DFT results

## RuFeCaAs2 (space group I-4m2, no. 119)
DFT (r2SCAN) results
incompressibility: 80 GPa